Calculated properties

We ran PBEsol on TiO2:Ga (rutile, 2 Ga_Ti + 1 V_O in 8 f.u.) (lowest-energy config. found, (101) film strained to match SnO2, s.g. P1, ideal rutile axes, monodomain, 0 K, const. strain) (remark: the same calculation in r2SCAN+rVV10 missed its lab check; for one orientation of the dopants; the cell is polar, so this may be a frozen ferroelectric's response; undoped rutile TiO2 comes out much too soft) and found that its mean static dielectric constant ε_0 is 59.6, its static out-of-plane permittivity is 54.0, its a-axis static dielectric constant is 57.4, its static permittivity ε_b is 55.6 and its ε_c(0) is 66.0.
We ran transition-state theory on HSE06-D3(BJ)//r2SCAN+rVV10 on the reaction [C2H3O2]* + MoO2Cl2 → Cl* + [C2H3O2]MoO2Cl at a full inhibitor layer of acetic acid (bound by AcOH + OH* → C2H3O2* + H2O; 3.4 per nm²) on amorphous SiO2 film surface with an areal OH density of 4.1/nm² (in-plane cell area 1.45 nm², pressure of the gas 10 Pa) (remark: not checked against measurements; a higher saddle may lie on the way; an unconfirmed saddle; one patch of a glass that a learned potential made; the slab has a lower form; with estimated vibrations) and found that its log10 of the first-order rate constant for reaction of the adsorbed species, in s⁻¹, at 400 °C is 0.7.